Simulation summary

CCSD(T)//ωB97X-D3(BJ) predicts that the dipolar dissociation (DD) channel e⁻ + BF2(NH3) → F⁻ + [BF(NH3)]⁺ + e⁻ (gas phase) (remark: not checked against measurements) has a reaction threshold energy from thermochemistry at 0 K of 9.34 eV. RPBE//rev-vdW-DF2 predicts that the reaction Rh(MeCp)(chd)(g) + 1/4 CH3CH2OH(g) → Rh(s) + C6H6(g) + 1/4 CH2CO(g) + 3 C2H2(g) + 2 H2(g) (chd: 1,3-cyclohexadiene) (remark: this method missed its lab check, putting depositions too far uphill) has a ΔE_elec of reaction of 6.52 eV, a reaction Gibbs energy at 200 °C with all gaseous species at partial pressures of 1 bar of 2.20 eV, a reaction Gibbs energy at 300 °C with all gaseous species at partial pressures of 1 bar of 1.44 eV and a reaction Gibbs energy at 400 °C with all gaseous species at partial pressures of 1 bar of 0.69 eV. HSE06-D3(BJ)//r2SCAN+rVV10 predicts that the etch step *Al + *OH + HF(g) + NH3(g) → *Al-F + H2O(g) + NH3(g) (HF turning OH into H2O, with NH3 as the proton's relay) on OH-terminated α-Al2O3(0001) (hydroxylated, 15.3 bridging groups per nm²) (1.37 nm² cell) (remark: not checked against measurements; a surface atom is also pulled from its site) has an energy of reaction between the separated reactants and the separated products of 1.72 eV and a reaction energy from the separated reactants to the adsorbed products, before desorption of 0.15 eV. HSE06 ΔSCF on r2SCAN geometries gives a Se substitutional on S (Se_{S}) in 2H-tungsten disulfide [P6_3/mmc] (2H polytype, at the measured lattice, charge 0, atom: S with 3 W at 2.40 Å, 3.4 Å from the defect) (remark: such values missed their lab check, which had only other elements) a S 2p binding energy shift with respect to the pristine bulk of 0.03 eV. LAK on r2SCAN geometries gives an In atom (with a share of the trapped electrons; neighbours O at 2.10, 2.13 and 2.14 Å; nearest metal In at 2.79 Å; 2.74 Å from the defect) at interstitial H (charge -1; as a hydroxyl; nearest metals Zn at 2.4 Å, Ga at 2.5 Å, Ga at 2.5 Å, In at 2.7 Å and Zn at 3.2 Å) in amorphous form of InGaZnO4 (remark: such values missed their lab check, which had only other elements; a learned potential made the glass; metals trap two of the electrons, and in HSE06 such forms are almost never as stable as charge +1; includes a lasting rearrangement of the glass; the sign means little, as η is near 1) a ¹¹⁵In C_Q of -231 MHz and a quadrupolar asymmetry of 0.81. r2SCAN predicts that Al substituting for Cu at the asymmetric 37° grain boundary (-4 -3 5)/(-1 0 1) in θ-CuAl2 (lowest arrangement found, 3.47 antisite atoms per nm²) (remark: not checked against measurements) has a per-antisite average segregation energy relative to a bulk CuAl2 substitutional site (negative values favour segregation) of -0.47 eV. r2SCAN gives W in an interstitial position (W_{i}) in zincblende boron phosphide a net atomic charge of W from Bader analysis, defect charge state +2 of 0.89 e, a net atomic charge of W from Bader analysis, defect charge state +1 of 0.80 e and a net atomic charge of W from Bader analysis, defect charge state 0 of 0.75 e. PBEsol ΔSCF on r2SCAN+rVV10 geometries predicts that a C atom (bonded to 3 H and Si; one of 3 alike) of intact adsorbed SiMe3(NMe2) on amorphous HfO2 with 6.7 F atoms/nm² (coverage 0.84 per nm²) (remark: its lab check passed, but had no case like this; one small patch, and a learned potential made the glass; the surface is metastable, as it has a lower form) has an EB(C 1s) (adsorbate-free surface E_vac = 0, calibrated to one experimental line) of 290.24 eV. HSE06 on r2SCAN geometries gives an O atom (bonded to 3 Ga; 2.88 Å from the defect) at an O vacancy (charge 0; the missing O was bonded to 1 In and 2 Ga; nearest metals In at 1.5 Å, Ga at 1.8 Å, Ga at 2.5 Å, Ga at 3.4 Å and Ga at 3.7 Å) in amorphous In-Ga oxide (In:Ga = 1:5) (remark: such values missed their lab check; a learned potential made the glass) a ¹⁷O NMR quadrupolar coupling parameter C_Q of 5.75 MHz. HSE06 (partly with r2SCAN force constants) + T-matrix and Boltzmann transport predicts that a Se substitutional on As (Se_{As}) in aluminum arsenide (AlAs) (charge +1, no free-carrier scattering, 1e20 defects/cm³) (remark: the same calculation in r2SCAN missed its lab check on dopants that give free carriers; the defect's scattering is probably a little low; the change in the bonds probably reaches beyond the atoms calculated) has an average rate of phonon scattering by defects at 0.5 THz of 0.00060 ns⁻¹, an average rate of phonon scattering by defects at 1 THz of 0.011 ns⁻¹, an average rate of phonon scattering by defects at 1.5 THz of 0.076 ns⁻¹, an average rate of phonon scattering by defects at 2 THz of 0.45 ns⁻¹, an average rate of phonon scattering by defects at 3 THz of 4.2 ns⁻¹ and an average rate of phonon scattering by defects at 4 THz of 2.5 ns⁻¹. RPBE-D3//r2SCAN+rVV10 predicts that MgCp2 adsorbed on bare bixbyite Y2O3(111) (coverage 0.52 per nm², intact) (remark: not checked against measurements; partly dissociated, with a bond stretched by over 18%) has an E_ads (negative for stable adsorption) of -2.03 eV. RPBE//rev-vdW-DF2 gives atomic H adsorbed on Si-terminated CoSi2(111) precovered with 6.3 I per nm² (1.12 nm² cell) (remark: the same calculation in rev-vdW-DF2 missed its lab check on clean surfaces; the layer rearranges into a lower form than its reference) a H2(g)-referenced formation energy of -0.13 eV and a ΔΔE_ads vs. clean surface (positive = weaker binding) of 0.14 eV. r2SCAN predicts that polar orthorhombic Hf0.5Zr0.5O2 (space group 29) with cation-site Ca at 3.12% and compensating O vacancies on 1.56% of the O sublattice ((001) film at +1% biaxial strain, one quasi-random Zr16Hf15CaO63 cell, uniform polarization reversal with oxygen crossing the cation planes, through Pbcm) (remark: the same calculation in r2SCAN+rVV10 missed its lab check; real films switch at far lower fields) has an Ec,int from the path's maximum slope, forward direction of 17.5 MV/cm and an intrinsic Ec from the steepest slope of the path (backward) of 17.4 MV/cm. LAK on r2SCAN geometries predicts that a Zn atom (bonded to 4 O; 2.70 Å from the defect) at interstitial H (charge -1; as H on metal; nearest metals Zn at 1.7 Å, In at 1.8 Å, Zn at 2.7 Å, Zn at 2.8 Å and Zn at 2.8 Å) in amorphous In-Zn-O with In:Zn = 1:1 (remark: such values missed their lab check; a learned potential made the glass; usually not the lowest form at this charge) has a ⁶⁷Zn quadrupolar coupling constant C_Q of 24.3 MHz. rev-vdW-DF2//r2SCAN+rVV10 predicts that an inhibitor layer of (diethylamino)trimethylsilane (bound by SiMe3(NEt2) → SiC7H18N* + ½ H2) on bare (0001) face of ruthenium (1.57 nm² cell) (remark: r2SCAN+rVV10 missed its lab check on layers' densities and losses; a molecule has in effect broken) has a differential reaction energy per molecule between coverages of 0 and 0.6 nm⁻² of -1.50 eV and a differential reaction energy per molecule between coverages of 0.6 and 1.3 nm⁻² of -0.53 eV. RPBE//rev-vdW-DF2 gives the elementary step Al(CH3)ClF* + * → Al(CH3)Cl* + F* on Al3Ta(110) with Al termination (remark: this method puts whole depositions too far uphill) a ΔE_rxn (species adsorbed separately) of 0.64 eV. harmonic transition-state theory on optB88-vdW//rev-vdW-DF2 gives the reaction Mo(CH2CHCH2)Cp(CO)2* → Mo(CH2CHCH2)Cp(CO)* + CO* on Mo(110) precovered with 1.7 (Cp) per nm² (1.75 nm² cell) (remark: the same calculation in rev-vdW-DF2 missed its lab check on clean surfaces' barriers; an adsorbed state may be short-lived; may be too fast, as any rise to the separated fragments isn't counted) a log10 of the forward rate coefficient in s⁻¹ at 200 °C of 7.9, a log10 of the forward rate coefficient in s⁻¹ at 300 °C of 8.7 and a log10 of the forward rate coefficient in s⁻¹ at 400 °C of 9.3. a collision-limit estimate on CCSD(T)//PBE0-D3(BJ) with Lindemann falloff gives the gas-phase reaction Al(C2H5)3 → Al(C2H5)2 + C2H5 (remark: not checked against measurements) a log10 of the upper-bound rate coefficient in s⁻¹ (300 °C, 100 Pa N2 buffer gas) of -9.3. DD-PBE0 + transition-state theory with r2SCAN prefactors predicts that a H2_i molecule in a-In-Ga-Zn-O at an In:Ga:Zn atomic ratio of 1:4:1 (mean over sites beside voids) (remark: a learned potential made the glass; not checked against measurements) has a decimal logarithm of the per-second rate of the lowest-barrier step from H2 to a metal-bonded H plus a hydroxyl group at 100 °C, charge 0 of 1.6, a decimal logarithm of the per-second rate of the lowest-barrier step from H2 to a metal-bonded H plus a hydroxyl group at 250 °C, charge 0 of 4.6 and a decimal logarithm of the per-second rate of the lowest-barrier step from H2 to a metal-bonded H plus a hydroxyl group at 400 °C, charge 0 of 6.2. ωB97M-V//r2SCAN+rVV10 predicts that the reaction Si-H* + RuCp2 → Si-Ru(C5H5)* + CpH (RuCp2 = bis(cyclopentadienyl)ruthenium) on 4H-SiC(0001) surface with each outermost Si atom capped by a single H (0.98 nm² cell) (remark: r2SCAN+rVV10 missed its lab check on barriers; a higher saddle may lie on the way; on the hexagonally stacked one of this polytype's two terraces) has an ETS − EIS, with the adsorbed state as initial state (IS) of 3.48 eV and an ETS relative to the separated reactants of 2.98 eV. RPBE-D3//r2SCAN+rVV10 gives WOCl4 adsorbed on hydroxylated anatase TiO2(001) with 4.7 × 10¹⁴ terminal OH per cm² (coverage 0.78 per nm², intact) (remark: not checked against measurements; the real surface's reconstruction is left out) an E_ads (negative for stable adsorption) of -0.53 eV. optB88-vdW//rev-vdW-DF2 predicts that the reaction Cu(dmap)* → Cu(CH3N(CH3)CH2C(CH3)O)* + H* on Cu(111) (dmap: 1-dimethylamino-2-propoxide) (remark: this method puts whole depositions too far uphill) has a ΔE_rxn (species adsorbed separately) of 0.39 eV. harmonic transition-state theory on r2SCAN+rVV10//rev-vdW-DF2 predicts that the reaction SiF2N(CH3)2* → SiFN(CH3)2* + F* on Si-terminated tetragonal WSi2(112) (remark: the same calculation in rev-vdW-DF2 missed its lab check on barriers) has a log10 of the forward rate coefficient in s⁻¹ at 200 °C of 4.8, a log10 of the forward rate coefficient in s⁻¹ at 300 °C of 6.2 and a log10 of the forward rate coefficient in s⁻¹ at 400 °C of 7.2. rev-vdW-DF2//r2SCAN+rVV10 predicts that the reaction N-H* + HfCl4 → N-HfCl3* + HCl on θ-TaN(0001), with a full layer of NH in the places of the next N (0.89 nm² cell) (remark: r2SCAN+rVV10 missed its lab check on barriers; its electronic state is in doubt) has an ETS − EIS, with the adsorbed state as initial state (IS) of 0.42 eV and an ETS relative to the separated reactants of -0.73 eV.